{"formula": "zinc-blende BP", "case": "Cr replacing B (Cr_B), at the chemical-potential limit giving the lowest formation energy, Δμ(Cr) = -0.51 eV, Δμ(B) = -0.33 eV (elemental references)", "xc": "r2SCAN with HSE06 band edges", "remark": "not checked against measurements", "ΔEf(q = +2) with the Fermi energy at the VBM [eV]": 3.71, "ΔEf(q = +1) with the Fermi energy at the VBM [eV]": 2.97, "ΔEf(q = 0) with the Fermi energy at the VBM [eV]": 3.99, "ΔEf(q = -1) with the Fermi energy at the VBM [eV]": 5.74, "ΔEf(q = -2) with the Fermi energy at the VBM [eV]": 8.40, "defect formation energy E^f for a mid-gap Fermi level [eV]": 3.95}
{"formula": "InAlP2", "sg": "P-4m2, #115", "case": "Zr replacing Al (Zr_Al), at the chemical-potential limit giving the lowest formation energy, Δμ(Zr) = -2.99 eV, Δμ(Al) = -1.35 eV (elemental references)", "xc": "r2SCAN with HSE06 band edges", "remark": "not checked against measurements", "ΔEf(q = +1) with the Fermi energy at the VBM [eV]": 0.94, "ΔEf(q = -1) with the Fermi energy at the VBM [eV]": 4.58, "defect formation energy E^f for a mid-gap Fermi level [eV]": 2.07}
{"formula": "Ga3AlP4", "sg": "P-43m, #215", "case": "Sb replacing P (Sb_P), ordered alloy, under the most favorable growth conditions for the defect, Δμ_Sb = 0 eV and Δμ_P = -0.58 eV relative to the elemental phases", "xc": "r2SCAN with HSE06 band edges", "remark": "not checked against measurements", "ΔEf(q = 0) with the Fermi energy at the VBM [eV]": 0.64, "defect formation energy E^f for a mid-gap Fermi level [eV]": 0.64}
{"formula": "ZnTe", "sg": "F-43m", "case": "Pt on Zn's site, in the growth that favours it most, with chemical potentials relative to the elements of -0.55 eV for Pt and -0.7 eV for Zn", "xc": "r2SCAN+rVV10 with HSE06 band edges", "remark": "not checked against measurements", "ΔEf(q = 0) with the Fermi energy at the VBM [eV]": 1.93, "ΔEf(q = -1) with the Fermi energy at the VBM [eV]": 2.99, "ΔEf(q = -2) with the Fermi energy at the VBM [eV]": 4.73, "defect formation energy E^f for a mid-gap Fermi level [eV]": 1.83}
{"formula": "cubic Dy2O3", "case": "interstitial Fe atom (Fe_i), best-case growth conditions for incorporation, μ_Fe = 0 eV with the elemental standard state as zero", "xc": "r2SCAN with HSE06 band edges", "remark": "a lower state may be missing; the guest's 4f shell is frozen; not checked against measurements", "ΔEf(q = +2) with the Fermi energy at the VBM [eV]": -3.05, "ΔEf(q = +1) with the Fermi energy at the VBM [eV]": -0.19, "ΔEf(q = 0) with the Fermi energy at the VBM [eV]": 4.33, "ΔEf(q = -1) with the Fermi energy at the VBM [eV]": 9.57, "ΔEf(q = -2) with the Fermi energy at the VBM [eV]": 15.22, "defect formation energy E^f for a mid-gap Fermi level [eV]": 2.40}
{"formula": "GaAl3P4", "sg": "P-43m", "case": "Sn on P's site, an ordered alloy, in the growth that favours it most, with chemical potentials relative to the elements of 0 eV for Sn and -1.05 eV for P", "xc": "r2SCAN with HSE06 band edges", "remark": "not checked against measurements", "ΔEf(q = +2) with the Fermi energy at the VBM [eV]": 1.54, "ΔEf(q = +1) with the Fermi energy at the VBM [eV]": 1.66, "ΔEf(q = -1) with the Fermi energy at the VBM [eV]": 3.37, "defect formation energy E^f for a mid-gap Fermi level [eV]": 2.22}
{"formula": "HfZrO4", "sg": "Cmmm, #65", "case": "Ca replacing Zr (Ca_Zr), at the chemical-potential limit giving the lowest formation energy, Δμ(Ca) = -5.74 eV, Δμ(Zr) = -9.04 eV (elemental references)", "xc": "r2SCAN with HSE06 band edges", "remark": "the host itself is unstable; the chemical potentials are unsure; not checked against measurements", "ΔEf(q = 0) with the Fermi energy at the VBM [eV]": 4.37, "ΔEf(q = -2) with the Fermi energy at the VBM [eV]": 5.26, "defect formation energy E^f for a mid-gap Fermi level [eV]": -0.04}
{"formula": "Al8SbAs7", "sg": "F-43m", "case": "Se on Sb's site, an ordered alloy, in the growth that favours it most, with chemical potentials relative to the elements of -1.68 eV for Se and -0.54 eV for Sb", "xc": "r2SCAN with HSE06 band edges + a hydrogenic model with r2SCAN's band mass", "remark": "not checked against measurements", "ΔEf(q = 0) with the Fermi energy at the VBM [eV]": 0.44}
{"formula": "quartz-type GeO2", "case": "interstitial K atom (K_i), best-case growth conditions for incorporation, μ_K = -2.28 eV with the elemental standard state as zero", "xc": "r2SCAN with HSE06 band edges", "remark": "a lower state may be missing; not checked against measurements", "ΔEf(q = +1) with the Fermi energy at the VBM [eV]": -2.22, "defect formation energy E^f for a mid-gap Fermi level [eV]": 0.52}
{"formula": "InAl3As4", "sg": "P-43m", "case": "Sc on Al's site, an ordered alloy, in the growth that favours it most, with chemical potentials relative to the elements of -3.19 eV for Sc and -1.25 eV for Al", "xc": "r2SCAN with HSE06 band edges", "remark": "not checked against measurements", "ΔEf(q = 0) with the Fermi energy at the VBM [eV]": 1.34, "ΔEf(q = -1) with the Fermi energy at the VBM [eV]": 3.73, "defect formation energy E^f for a mid-gap Fermi level [eV]": 1.34}
{"formula": "GaAlSb2", "sg": "P-4m2, #115", "case": "Co replacing Ga (Co_Ga), ordered alloy, under the most favorable growth conditions for the defect, Δμ_Co = -0.6 eV and Δμ_Ga = -0.41 eV relative to the elemental phases", "xc": "r2SCAN+rVV10 with HSE06 band edges", "remark": "not checked against measurements", "ΔEf(q = 0) with the Fermi energy at the VBM [eV]": 2.11, "ΔEf(q = -1) with the Fermi energy at the VBM [eV]": 2.20, "ΔEf(q = -2) with the Fermi energy at the VBM [eV]": 3.49, "defect formation energy E^f for a mid-gap Fermi level [eV]": 1.66}
{"formula": "cristobalite-like GeSe2", "sg": "I-42d, #122", "case": "Ca replacing Ge (Ca_Ge), at the chemical-potential limit giving the lowest formation energy, Δμ(Ca) = -4.65 eV, Δμ(Ge) = -0.9 eV (elemental references)", "xc": "r2SCAN+rVV10 with HSE06 band edges", "remark": "not converged with the cell's size; not checked against measurements", "ΔEf(q = 0) with the Fermi energy at the VBM [eV]": 2.42, "ΔEf(q = -2) with the Fermi energy at the VBM [eV]": 4.69, "defect formation energy E^f for a mid-gap Fermi level [eV]": 2.32}
{"formula": "zinc-blende ZnSe", "sg": "F-43m, #216", "case": "Mo replacing Zn (Mo_Zn), at the chemical-potential limit giving the lowest formation energy, Δμ(Mo) = 0 eV, Δμ(Zn) = -0.58 eV (elemental references)", "xc": "r2SCAN with HSE06 band edges", "remark": "an unsure finite-size correction; not checked against measurements", "ΔEf(q = +3) with the Fermi energy at the VBM [eV]": 0.83}
{"formula": "Zn4SeS3", "sg": "P-43m, #215", "case": "interstitial Mn atom (Mn_i), ordered alloy, at the chemical-potential limit that minimizes the defect formation energy, μ_Mn = -0.45 eV referenced to the element", "xc": "r2SCAN with HSE06 band edges", "remark": "a lower state may be missing; not checked against measurements", "ΔEf(q = +2) with the Fermi energy at the VBM [eV]": -1.29, "ΔEf(q = +1) with the Fermi energy at the VBM [eV]": 0.67, "ΔEf(q = 0) with the Fermi energy at the VBM [eV]": 3.51, "ΔEf(q = -1) with the Fermi energy at the VBM [eV]": 6.48, "defect formation energy E^f for a mid-gap Fermi level [eV]": 1.74}
{"formula": "MgZn7Se8", "sg": "F-43m, #216", "case": "Ni replacing Mg (Ni_Mg), ordered alloy, under the most favorable growth conditions for the defect, Δμ_Ni = -0.33 eV and Δμ_Mg = -2.55 eV relative to the elemental phases", "xc": "r2SCAN with HSE06 band edges", "remark": "not checked against measurements", "ΔEf(q = +2) with the Fermi energy at the VBM [eV]": 0.46, "ΔEf(q = +1) with the Fermi energy at the VBM [eV]": -0.06, "ΔEf(q = 0) with the Fermi energy at the VBM [eV]": 0.35, "ΔEf(q = -1) with the Fermi energy at the VBM [eV]": 2.32, "ΔEf(q = -2) with the Fermi energy at the VBM [eV]": 5.61, "defect formation energy E^f for a mid-gap Fermi level [eV]": 0.35}
{"formula": "Bi3SbTe6", "sg": "R-3m", "case": "interstitial Pd, an ordered alloy, in the growth that favours it most, with chemical potentials relative to the elements of -0.87 eV for Pd", "xc": "r2SCAN+rVV10 with HSE06 band edges", "remark": "a lower state may be missing; the defect may not keep this charge in a larger cell; not checked against measurements", "ΔEf(q = +4) with the Fermi energy at the VBM [eV]": 1.94, "ΔEf(q = +3) with the Fermi energy at the VBM [eV]": 1.61, "ΔEf(q = +2) with the Fermi energy at the VBM [eV]": 1.33, "ΔEf(q = +1) with the Fermi energy at the VBM [eV]": 1.15}